Q: What does HSE06 give for Zn substituting for Cr (Zn_{Cr}) in A15 Cr3Ge (substituted fraction x = 1/24)?
A: The DOS near E_F (about ±0.4 eV) is 0.501 states/eV per atom.

Q: What does HSEsol+SOC give for a (110)-oriented surface of SrReO3 [C2/m] (15.6 Å thin film)?
A: The calculated band-gap energy is 1.7 eV.

Task: estimate the r2SCAN+D3(BJ) result for neutral H at an interstitial site (H_{i}) in LaIrCu [C2/m] (relative to the pure elements, supercell of 36 atoms).
Answer: formation energy E_f 0.1 eV

Task: estimate the HSE06 result for a (110)-oriented surface of CdAs2 [Pna21] (9.9 Å thin film).
Answer: IP 4.9 eV

Task: estimate the r2SCAN result for Ti3TaRu3Co [P4mm].
Answer: DOS near E_F (about ±0.4 eV) 0.374 states/eV per atom, spin polarisation of the electronic states near the Fermi level 31.26 % and maximum spin magnetic moment on a single atom 1.658 μ_B

Task: estimate the PBEsol result for HfTiMoCu [P4mm].
Answer: B_0 152 GPa

Task: estimate the HSE06 result for a neutral C vacancy in Zr5C2N3 [I4/mmm] (50-atom cell, from the pure elements) (remark: doubtful: it includes the strain energy of another functional's geometry).
Answer: formation energy E_f 1.4 eV

Q: What does r2SCAN+SOC give for the (110) surface of ZrTa4C5 [I4/mmm] (9.0 Å film)?
A: The DOS near E_F (about ±0.2 eV) is 0.249 states/eV per atom.

Task: estimate the MACE-MPA-0 (machine-learned potential) result for Ta4V4FeCo3 [P422].
Answer: ΔH_f -0.1 eV per atom

Task: estimate the HISS+SOC result for a (100)-oriented surface of NaCa3Bi2H [Immm] (4.6 Å thin film).
Answer: calculated band-gap energy 1.2 eV

Task: estimate the mBEEF result for a (100)-oriented surface of BaMnPF [P4/nmm] (7.9 Å thin film).
Answer: DOS near E_F (about ±0.2 eV) 0.388 states/eV per atom, spin polarisation of the electronic states near the Fermi level -28.71 % and maximum spin magnetic moment on a single atom 3.760 μ_B

Q: What does LDA give for S substituting for As (S_{As}) (site 4 of 4) in In2GaPAs2 [Pm] (substituted fraction x = 1/8) (remark: doubtful: it includes the strain energy of another functional's geometry)?
A: The ΔE_sub is -0.4 eV.

Q: What does mTASK give for CsIBr [Cm] (remark: doubtful)?
A: The directionally averaged hole effective mass (harmonic mean) is 2.238 m_e.

Q: What does r2SCANh give for a neutral vacancy on the Na sublattice (V_{Na}) in KNaPdS2 [Cmc21] (calculated in a cell of 50 atoms)?
A: The calculated widest band gap in the vicinity of the Fermi level is 1.675 eV, the total spin magnetic moment of the cell is 1 μ_B and the maximum spin magnetic moment on a single atom is 0.128 μ_B.

Task: estimate the r2SCAN result for a neutral Ca vacancy in CaRu2P2 [I4/mmm] (25-atom cell).
Answer: average outward displacement of the defect's nearest neighbors 0.002 Å and maximum change in position of a host atom 0.037 Å

Task: estimate the HSE03 result for a (101)-oriented surface of Ga6Sn [P4/nbm] (9.4 Å thin film).
Answer: workfunction 4.2 eV